LiCu3TiTe4 (P-43m) | DFT-r2SCAN (remark: without LO-TO splitting) | top optical phonon 317 cm-1